tetragonal HgZnTe2 (space group P-4m2, #115); PET-OMat-S (machine-learned potential); enthalpy of formation -0.30 eV/atom
trigonal GeBi4Te7 (space group P-3m1, #164); SCAN (remark: doubtful: it includes the strain energy of another functional's geometry); enthalpy of formation -0.14 eV/atom; vs expt.: formation enthalpy = -191 kJ/mol
CrFeNiCu (space group P4mm); PBEsol; enthalpy of formation 0.13 eV/atom
trigonal Pt2Pd3Ge2Si3 (space group P3m1, #156); PET-OMat-S (machine-learned potential); enthalpy of formation -0.22 eV/atom
MnCdB4H16 (space group Cmm2); PET-OMat-S (machine-learned potential); enthalpy of formation -0.03 eV/atom
trigonal Sn3C2Ge (space group P3m1, #156); r²SCAN; enthalpy of formation 0.72 eV/atom
orthorhombic AlB2As3 (space group Amm2, #38); MACE-MPA-0 (machine-learned potential) (remark: doubtful: it includes the strain energy of another functional's geometry); enthalpy of formation 0.40 eV/atom
monoclinic Pb6OTe5 (space group C2/m, #12); r²SCAN (remark: doubtful: it includes the strain energy of another functional's geometry); enthalpy of formation -0.54 eV/atom
trigonal Fe2Pd (space group P-3m1, #164); PET-OMat-S (machine-learned potential); enthalpy of formation 0.07 eV/atom
orthorhombic B4N3P (space group Pmm2, #25); PBE+D3(BJ); enthalpy of formation -0.52 eV/atom
hexagonal SnMo2ReS8 (space group P-6m2, #187); PBE+D3(BJ); enthalpy of formation -0.58 eV/atom
tetragonal Mg2SnSiN4 (space group I-4, #82); PET-OMAD-S+D3(BJ) (machine-learned potential); enthalpy of formation -0.94 eV/atom